Calculated properties

PET-OMAD-S (machine-learned potential) run on Ba6Sr8Ca (space group R-3) (remark: without LO-TO splitting) finished: highest zone-center phonon frequency = 112 cm-1
PET-OMat-S (machine-learned potential) run on BeZnS2 (space group Pmn21) (remark: without LO-TO splitting) finished: highest zone-center phonon frequency = 572 cm-1
PET-OMat-S (machine-learned potential) run on MgCuZn2Se4 (space group I-42m) (remark: without LO-TO splitting) finished: highest zone-center phonon frequency = 270 cm-1
MACE-MPA-0 (machine-learned potential) run on ScPdCu (space group Cmcm) (remark: without LO-TO splitting) finished: highest zone-center phonon frequency = 205 cm-1
PET-OMAD-S (machine-learned potential) run on Ti3WRu2 (space group P4/mmm) (remark: without LO-TO splitting) finished: highest zone-center phonon frequency = 352 cm-1
PET-OMat-S (machine-learned potential) run on ZrRhPdAl (space group I-4m2) (remark: without LO-TO splitting) finished: highest zone-center phonon frequency = 284 cm-1
PET-OMAD-S (machine-learned potential) run on Ba5Ga2Bi5 (space group C2/m) (remark: without LO-TO splitting) finished: highest zone-center phonon frequency = 165 cm-1
PET-MAD-S 1.6 (machine-learned potential) run on Cd2HgSSe2 (space group I-4m2) (remark: without LO-TO splitting) finished: highest zone-center phonon frequency = 248 cm-1